First-principles data

orthorhombic AuAsSe in Pca2_1
functional: strained cells' levels (r2SCAN, without spin-orbit coupling)
deformation potential constant E1 for electrons: 2.5 eV

rhombohedral CdAlBiTe in R3m, temperature: 600, bands: hse06, carriers: electrons, doping: 19
functional: strained cells' levels (r2SCAN, without spin-orbit coupling)
deformation potential constant E1 for electrons: 6.2 eV

K2GeSe3 in P-1
functional: strained cells' levels (r2SCAN, without spin-orbit coupling)
deformation potential constant E1 for electrons: 0.6 eV

chalcostibite copper antimony disulfide
functional: strained cells' levels (r2SCAN, without spin-orbit coupling)
deformation potential constant E1 for electrons: 3.4 eV